r2SCAN gives FeCr2C2 in Cmcm an enthalpy of formation of 0.1 eV atom⁻¹.